## YScInN3 (Cmmm)
GGA-PBE results
atomic volume: 13.2 Å³ per atom

## Ge2ZrTiO6 (P4mm)
LDA results
lowest zone-centre optic mode frequency (negative when imaginary): -181.6 1/cm
mean high-frequency relative permittivity: 6.521
n_avg (long-wavelength limit, mean over directions): 2.554
birefringence (ne − no): -0.077

## Ba2RuSnO6 (Fm-3m)
GGA-PBEsol results
E_form: -2.03 eV/atom

## KGd2Cu3S5 (Cmcm)
PBE+U results
unit cell dimension a: 3.987 angstrom
b: 13.91 angstrom
unit-cell parameter c: 16.64 angstrom